PET-OMat-S (machine-learned potential) predicts that Ge3Te4 in #12 has a minimum optical phonon frequency ω_min at the Γ point (imaginary modes negative) of 21.37 cm^-1.

DFT-HSE06 predicts that CdPd5 in #12 has a density of electronic states g(E) within roughly 0.4 eV on either side of the Fermi level of 0.876 states/eV per atom.

PET-OMat-S (machine-learned potential) predicts that a PtCoLa2Ge4(110) slab in #38 (7.6 Å film) has an E_surf of 1.06 J m⁻².

HISS predicts that a neutral missing Se atom (site 1 of 4) in a sheet of Pt3Se4Te2 (27-atom cell) has a computed largest gap near E_F of 0.200 eV and a computed energy of the lowest unoccupied state relative to the highest occupied state of 0.066 eV.

SevenNet-0 (machine-learned potential) gives Zn2HgS3 in #160 a minimum optical phonon frequency ω_min at the Γ point (imaginary modes negative) of 39.12 cm^-1.

mBEEF gives CsICl6 in #166 (remark: doubtful) an average electron effective mass of 1.08 m₀.

rVV10 gives a vanadium dopant on a Nb site (site 2 of 2) in ordered NbWS2.5Te1.5 in #156 (1 in 6) (remark: doubtful) a degree of spin polarisation around E_F of -10.17 % and a total spin magnetic moment of the cell of 4.455 μB.

DFT-HSE06 gives a Hf2ScSi2(100) slab in #127 (7.0 Å film) a density of electronic states g(E) within roughly 0.2 eV on either side of the Fermi level of 0.624 states/eV per atom.

DFT (LDA) predicts that SnY8Sb3Te4 in #166 has a density of electronic states g(E) within roughly 0.4 eV on either side of the Fermi level of 0.364 states/eV per atom.

OFR2 predicts that Al5FeSc in #123 has a density of electronic states g(E) within roughly 0.4 eV on either side of the Fermi level of 0.435 states/eV per atom.

DFT (LDA) gives a neutral native O interstitial in OsPbBaO6 in #149 (27-atom cell, from the pure elements) (remark: doubtful: it includes the strain energy of another functional's geometry) a formation energy of -0.08 eV.

PET-OMat-S (machine-learned potential) gives a Si dopant on an As site in HfCu2As2 in #164 (1 in 18) a substitution energy of 0.40 eV.

DFT-r2SCAN gives Hg7STe6 in #119 a lattice constant a of 4.600 Å and a lattice constant c of 45.03 Å.

HISS gives a neutral Zr antisite on the Nb site in Al2NbZr3C2 in #156 (32-atom cell) a density of electronic states g(E) within roughly 0.4 eV on either side of the Fermi level of 0.279 states/eV per atom.

DFT-r2SCAN gives alpha-dimagnesium tricarbide a B_0 of 96 GPa. Experiment gives Mg2C3 (β, monoclinic, C2/m) a bulk modulus of 103 GPa.

rev-vdW-DF2 predicts that a neutral missing Ba atom in Al3Cu2Ba in #63 (24-atom cell) has a density of electronic states g(E) within roughly 0.4 eV on either side of the Fermi level of 0.333 states/eV per atom.